Formula & Symmetry & Method & V/N [Å³/atom] \\
\hline
Cu$_{2}$CoSiO$_{5}$ & C2/m & r²SCAN+U & 11.4 \\